tetragonal Ti3NbMoAl3 [P4mm], Ge_Al (next to 4 Al, 4 Nb and 4 Ti), 1 in 12; r²SCAN; density of states N(E) averaged over approximately EF ± 0.4 eV: 0.842 states/eV per atom
monoclinic ZrNbNO3 [P21], (100) facet, 10.0 Å film; HISS; calculated lowest direct bandgap: 4.532 eV
La3P2S [P-3m1]; MACE-MPA-0 (machine-learned potential); V/N: 27.0 A^3/atom
hexagonal MoCrC2 [P63/mmc]; SevenNet-0 (machine-learned potential); enthalpy of formation: 0.03 eV/atom
trigonal Y6CoSn2 [P31m], Cd_Sn, 1 in 6; GGA-PBEsol; energy of substitution: 1.22 eV
MgCd2SeTe2 [P1]; r²SCAN; calculated maximum bandgap in the neighbourhood of the Fermi energy: 1.514 eV; calculated energy separation between the highest filled and lowest empty states: 1.514 eV
orthorhombic CuFe2S3 [Pnma]; GGA-PBEsol; calculated electronic band gap: 0.00 eV
monoclinic YCuTe2 [P2/m], P_Te (next to 2 Cu), 1 in 16; r²SCAN; energy of substitution: 0.69 eV
tetragonal V2S [P4/nmm], 2D sheet, 2 layers; HSE06+D3(BJ); WF: 4.30 eV
orthorhombic LiAg3Bi4Zr2O8Se4 [C222]; MACE-MPA-0 (machine-learned potential); V/N: 16.6 A^3/atom
tetragonal ZrIr2In [P4/mmm], neutral Ir_In, 32-atom cell, from the pure elements; r2SCAN+SOC; E_form: -0.98 eV
triclinic LuSc5IrO12 [P1]; HSE; bulk modulus B0: 175 GPa